{"compound": "ZrMoS4", "space_group": "P-6m2", "system": "-1.5% uniaxial strain along [11-20]", "method": "RPBE", "remark": "doubtful", "density of states N(E) averaged over approximately EF ± 0.2 eV [states/eV per atom]": 0.153}
{"compound": "nickel selenide", "space_group": "F-43m", "method": "WC", "density of states N(E) averaged over approximately EF ± 0.2 eV [states/eV per atom]": 0.970, "Fermi-surface average of vF [10⁵ m/s]": 5.463}
{"compound": "Pb2HfTaO6", "space_group": "P4/mmm", "method": "DFT (PBEsol)", "density of states N(E) averaged over approximately EF ± 0.2 eV [states/eV per atom]": 0.358}
{"compound": "CrNiAs", "space_group": "P-62m", "method": "DFT (PBEsol)", "remark": "doubtful", "density of states N(E) averaged over approximately EF ± 0.2 eV [states/eV per atom]": 0.554, "spin polarisation near the Fermi level [%]": 49.31}
{"compound": "Fe2CoNi", "space_group": "P4/mmm", "method": "DFT (PBE)", "density of states N(E) averaged over approximately EF ± 0.2 eV [states/eV per atom]": 1.220, "spin polarisation near the Fermi level [%]": -75.48, "largest atomic spin magnetic moment [Bohr magnetons]": 2.761}
{"compound": "Hf3ZrC3As", "space_group": "Pmmm", "method": "DFT-LDA", "density of states N(E) averaged over approximately EF ± 0.2 eV [states/eV per atom]": 0.233}
{"compound": "ordered W0.5Mo0.5PCl", "space_group": "P-6m2", "method": "DFT-LDA", "density of states N(E) averaged over approximately EF ± 0.2 eV [states/eV per atom]": 0.854}
{"compound": "ordered Hf0.5Ti0.5N", "space_group": "P-6m2", "method": "RPBE", "density of states N(E) averaged over approximately EF ± 0.2 eV [states/eV per atom]": 0.260}